Simulation summary

AlSiP in R3m was studied in PET-OMAD-S (machine-learned potential) (remark: without LO-TO splitting), where its top zone-centre optical mode equals 483 cm^-1.
Within DFT-LDA, InGaAl2O6 in R-3 (remark: doubtful) is found to have a hole effective mass (harmonic mean over directions) of 1.916 m_e.
Within BEEF-vdW, B2 iron monoaluminide is found to have a net magnetic moment μ of 0.36 μB per atom.
Pd3Sn in I4/mmm (on the lattice of Ni3Sn) was studied in DFT (PBEsol), where its phonon-limited in-plane resistivity ρ_ab at room temperature equals 3.124 μΩ·cm, its 300 K lattice-scattering resistivity along c equals 1.696 μΩ·cm, its λ_ep equals 0.111 and its electronic mean free path at room temperature equals 39.50 nm.